Calculated properties

Compound	Symmetry	Case	Functional	Result
Ba$_{3}$Sn$_{5}$	Fdd2	119Sn Mössbauer resonance	r2SCAN meta-GGA	mean isomer shift against CaSnO3 or SnO2 2.16 mm/s
Yb$_{2}$PdGe$_{6}$	Cmce	-	r2SCAN meta-GGA	mean Bader basin volume (Yb) 16.3 Å³; mean Bader basin volume (Pd) 20.0 Å³; mean Bader basin volume (Ge) 21.2 Å³
Sc$_{5}$Mg$_{2}$Rh$_{2}$Ga	P4/mbm	-	r2SCAN meta-GGA	resistivity times mean free path along worst axis 21.6 ×10⁻¹⁶ Ω m²
La12GaSi5	Immm	-	r2SCAN meta-GGA	energy of formation -0.55 eV per atom